DFT results

## Zn<sub>3</sub>GeTe<sub>2</sub>F<sub>6</sub> (space group C2)
r²SCAN shifted to the HSE06 gap results
lowest photon energy with direct absorption coefficient α<sub>dir</sub> ≥ 1 μm⁻¹: 3.03 eV
computed excess of the optical onset over the energy gap: 0.04 eV
lowest photon energy with direct absorption coefficient α<sub>dir</sub> ≥ 10 μm⁻¹: 3.82 eV
direct contribution to the absorption coefficient at 589 nm: 0.00 per μm
theoretical maximum power conversion efficiency of a 0.5 μm thick solar cell from direct absorption: 4.1 %